Calculated properties

## the reactant complex of the gas-phase ligand exchange Rh(EtCp)(cod) + AlCl3 → Rh(cod)Cl + Al(EtCp)Cl2, singlet; cod: 1,5-cyclooctadiene
ωB97X-D3(BJ) results
Rh-C distance (bond that the reaction breaks): 2.20 Å
Rh-C Mayer bond order (bond that the reaction breaks): 1.63
Al-Cl distance (bond that the reaction breaks): 2.11 Å
Al-Cl Mayer bond order (bond that the reaction breaks): 1.12
Rh-Cl distance (bond that the reaction forms): 5.13 Å
Rh-Cl Mayer bond order (bond that the reaction forms): 0.00

## the transition state of the gas-phase protolysis Rh(CH2CHCHCH2)Cp + HBr → Rh(CH2CHCHCH2)Br + CpH, singlet path
ωB97X-D3(BJ) results
Rh-C distance (breaking bond): 2.20 Å
Rh-C Mayer bond order (breaking bond): 1.86
H-Br distance (breaking bond): 2.14 Å
H-Br Mayer bond order (breaking bond): 0.28
Rh-Br distance (forming bond): 3.63 Å
Rh-Br Mayer bond order (forming bond): 0.11